{"formula": "CaRe4Al8", "sg": "I4/mmm, No. 139", "xc": "r2SCAN", "average volume per atom [Å^3/atom]": 16.3}
{"formula": "HfO2: monoclinic HfO2 with 2 O added, in charge state −2, structure 3f228e", "xc": "r2SCAN", "energy change from the start [eV]": -0.34}